DFT results

[r2SCAN] SnCoRu2 [Pm-3m]: DOS near EF (about ±0.4 eV) = 0.763 states/eV per atom, spin polarisation of the electronic states near the Fermi level = -41.29 %, largest local magnetic moment (spin contribution) = 2.398 μB
[r2SCAN] NbSiBi [P4/nmm]: lowest zone-centre optic mode frequency (negative when imaginary) = 81.68 1/cm